Calculated properties

Q: What does rev-vdW-DF2 give for massicot (PbO)?
A: The magnetic moment is 0.0 Bohr magnetons per atom.

Q: What does PBE give for Co2Zn (Fd-3m)?
A: The magnetic moment is 1.0 Bohr magnetons per atom.

Task: estimate the r2SCAN result for Ni$_{20}$Al$_3$B$_6$ (Fm$\bar{3}$m).
Answer: magnetic moment 0.0 Bohr magnetons per atom

Q: What does r2SCAN+rVV10 give for TlCdI$_3$ (Cmcm)?
A: The magnetic moment is 0.0 Bohr magnetons per atom.

Task: estimate the r2SCAN+rVV10 result for cinnabar-type HgSe (P3$_1$21).
Answer: magnetic moment 0.0 Bohr magnetons per atom

Task: estimate the r2SCAN result for Ni11Zn (C2/m).
Answer: magnetic moment 0.6 Bohr magnetons per atom

Task: estimate the PBE result for rock-salt SnS (Fm$\bar{3}$m).
Answer: magnetic moment 0.0 Bohr magnetons per atom

Q: What does r2SCAN+rVV10 give for Pd(AsF$_6$)$_2$ (P$\bar{1}$)?
A: The magnetic moment is 0.0 Bohr magnetons per atom.